First-principles data

1. SnZn3Cu2Ni2 (0001) (P63/mmc): r²SCAN (remark: on (0001), next to Ni and Zn) r2SCAN energy of H2 fragments coadsorbed on neighboring sites -0.23 eV
2. Zn6Hf6N (111) (Fd-3m): r²SCAN (remark: on the second side of (111), next to Hf and Zn) r2SCAN energy of H2 fragments coadsorbed on neighboring sites -1.71 eV
3. NiBa3O4 (010) (Cmcm): r²SCAN (remark: on (010), next to Ba and O) r2SCAN energy of H2 fragments coadsorbed on neighboring sites -0.05 eV
4. GaNi2Mg (110) (Fm-3m): r²SCAN (remark: on (110), next to Ni) r2SCAN energy of H2 fragments coadsorbed on neighboring sites -1.23 eV
5. Zn2CuCoSb2 (112) (I-42d): r²SCAN (remark: on the Zn side of (112), next to Co and Zn) r2SCAN energy of H2 fragments coadsorbed on neighboring sites -0.96 eV
6. AlGa2Ir2Fe (001) (P4/nmm): r²SCAN (remark: on (001), next to Ga) r2SCAN energy of H2 fragments coadsorbed on neighboring sites -0.87 eV
7. TiPtCl6 (112) (I4122): r²SCAN (remark: on (112), next to Pt) r2SCAN energy of H2 fragments coadsorbed on neighboring sites -1.53 eV
8. LiRhCdSn (P63mc), (10-10) surface: r²SCAN (remark: on (10−10), next to Rh) r2SCAN energy of H2 fragments coadsorbed on neighboring sites -1.01 eV
9. CaNiGe2 (Cmcm), (110) surface: r²SCAN (remark: on (110), next to Ge and Ni) r2SCAN energy of H2 fragments coadsorbed on neighboring sites 0.00 eV
10. Zn2MgO3 (010) (Cc): r²SCAN (remark: on (010), next to O and Zn) r2SCAN energy of H2 fragments coadsorbed on neighboring sites -0.49 eV
11. Ba21OSe6S8F12 (2-1-14) (P-31m): r²SCAN (remark: on (2−1−14), next to Ba and O) r2SCAN energy of H2 fragments coadsorbed on neighboring sites -0.57 eV
12. Mg2NiHg (Fm-3m), (110) surface: r²SCAN (remark: on (110), next to Ni) r2SCAN energy of H2 fragments coadsorbed on neighboring sites -1.16 eV
13. Rh12InSb10Se13 (10-11) (P3): r²SCAN (remark: on the InSbSe4 side of (10−11), next to In and Rh) r2SCAN energy of H2 fragments coadsorbed on neighboring sites -0.67 eV
14. Ga8Pd3Tb3 (100) (Imm2): r²SCAN (remark: on (100), nearest to Ga) r2SCAN energy of H2 fragments coadsorbed on neighboring sites -0.70 eV
15. AlIn7Sb8 (110) (F-43m): r²SCAN (remark: on the In3AlSb4 side of (110), nearest to Al and Sb) r2SCAN energy of H2 fragments coadsorbed on neighboring sites 0.24 eV
16. silver subfluoride (Ag2F) (P-3m1), (01-11) surface: r²SCAN (remark: on (01−11), next to Ag and F) r2SCAN energy of H2 fragments coadsorbed on neighboring sites 0.17 eV
17. ZnCu16NiGe6 (001) (Pm): r²SCAN (remark: on the NiCuZnGe3 side of (001), next to Cu and Ni) r2SCAN energy of H2 fragments coadsorbed on neighboring sites -0.90 eV
18. Co4GeP3 (11-2) (P21/m): r²SCAN (remark: on (11−2), next to Co) r2SCAN energy of H2 fragments coadsorbed on neighboring sites -0.13 eV
19. La6GeTe7 (102) (P21): r²SCAN (remark: on (102), next to Ge and La) r2SCAN energy of H2 fragments coadsorbed on neighboring sites -0.82 eV
20. Sc2ZrTlP2S2 (P63/mmc), (0001) surface: r²SCAN (remark: on (0001), next to S and Sc) r2SCAN energy of H2 fragments coadsorbed on neighboring sites 1.66 eV
21. CrRbO2 (0001) (R-3m): r²SCAN (remark: on (0001), nearest to O and Rb) r2SCAN energy of H2 fragments coadsorbed on neighboring sites -1.34 eV
22. SnRh2Te (101) (Pmn21): r²SCAN (remark: on the Te side of (101), next to Rh) r2SCAN energy of H2 fragments coadsorbed on neighboring sites -0.38 eV
23. BaLaSiO3N (Pnma), (101) surface: r²SCAN (remark: on (101), next to Ba, La and N) r2SCAN energy of H2 fragments coadsorbed on neighboring sites -1.34 eV
24. Re3As7 (211) (Im-3m): r²SCAN (remark: on (211), next to Re) r2SCAN energy of H2 fragments coadsorbed on neighboring sites -0.90 eV
25. half-Heusler ScPtSb (F-43m), (100) surface: r²SCAN (remark: on (100), next to Pt) r2SCAN energy of H2 fragments coadsorbed on neighboring sites -0.75 eV
26. scandium monosilicide (ScSi) (Pnma), (210) surface plane: r²SCAN (remark: on (210), next to Sc and Si) r2SCAN energy of H2 fragments coadsorbed on neighboring sites -0.30 eV
27. Rb6OSeF2 (R-3), (10-14) surface: r²SCAN (remark: on (10−14), next to O and Rb) r2SCAN energy of H2 fragments coadsorbed on neighboring sites -1.14 eV
28. ScHf6TaGe16 (Cmm2), (011) surface: r²SCAN (remark: on the second side of (011), next to Ge and Ta) r2SCAN energy of H2 fragments coadsorbed on neighboring sites -0.15 eV